Simulation summary

Within r2SCAN meta-GGA, a neutral Ag-on-Ca antisite in CaLa4Ag5 (space group P4/mmm) (40-atom cell, from the pure elements) is found to have an E_form of 1.05 eV.